tetragonal CdTeMoO6 (P-42_1m, No. 113), 2D sheet, number of layers: 2 / HSE06@PBE / calculated smallest direct gap: 4.655 eV; vs experiment: bulk CdTeMoO6 (tetragonal, P-421m): band gap 3.59 eV
HfO<sub>8</sub>TiV<sub>2</sub> (Immm, no. 71) / PBE / density: 5.800 g/cm³ / mean distance to the nearest neighbour: 1.961 Å / lattice constant a: 6.014 Å / lattice constant b: 6.555 Å / lattice constant c: 6.627 Å / mean distance from Ti to its 6 nearest neighbours: 1.983 Å
BaSrPt2Sb6 (Amm2), (110) surface, 10.6 Å film / r²SCAN (remark: doubtful) / density of states within about 0.2 eV of the Fermi level: 0.429 states/eV per atom
C<sub>4</sub>Hf<sub>3</sub>Nb (R-3m, no. 166), neutral vacancy on the hafnium sublattice (site 2 of 2), simulation box of 32 atoms / r²SCAN / mean outward shift of the defect site's first shell of neighbours: 0.094 Å / largest shift of a host atom: 0.097 Å